PBE predicts that Fe2Co2N (P4/mmm, no. 123) (-3.6% biaxial (001) strain at constant perpendicular cell length) has a magnetic moment of 1.44 μB/atom.
PBE predicts that FeCoPdRu (Pmmm, no. 47) (with the lattice vectors of FeCoPdNi) has a magnetic moment of 0.93 μB/atom.
PBEsol predicts that MnFe2PdNi2 (Cm, no. 8) ((001)-plane biaxial strain: -1.2%) has a magnetic moment of 1.69 μB/atom.
LDA predicts that Mn3PtN (R-3m) has a magnetic moment of 0.00 μB/atom.
PBEsol predicts that Ti2NbWCo8 (Pmm2) (-1% biaxial strain in the (010) plane) (remark: doubtful) has a magnetic moment of 0.14 μB/atom.
rev-vdW-DF2 predicts that L12 Ni3Fe (Pm-3m) (+2% biaxial strain in the (001) plane) has a magnetic moment of 1.16 μB/atom. Measurements on unstrained Ni3Fe (Cu3Au type, Pm-3m) find a saturation moment per atom of 1.2 μB (ordered, approximate).
mBJ gives Cu2FeSiTe4 (Fmm2) (+1.6% biaxial strain in the (001) plane) a magnetic moment of 0.00 μB/atom.
PBE predicts that barium monoferrite (BaFe2S4) (+2.4% biaxial (001) strain at constant perpendicular cell length) has a magnetic moment of 0.00 μB/atom.